Computed values

Within DFT (PBEsol), GeSi2 (Imm2) is found to have a V/N of 21 Å^3/atom.
Ba3HfO5 (barium hafnium oxide) (#140) was studied in PBE0, where its calculated bandgap equals 4.7 eV.
rock-salt ZnO (Fm-3m) was studied in GW (G₀W₀@PBEsol), where its calculated bandgap equals 2.1 eV. Experimentally, ZnO (wurtzite, P63mc) has a band gap of 3.37 eV (bulk).
As substituting for Si (site 3 of 4) in ordered TiSi0.875Ge0.125 (#12) (sublattice concentration 1/14) was studied in DFT-LDA, where its mean density of states in a window of roughly ±0.4 eV centred on EF equals 0.594 states/eV per atom.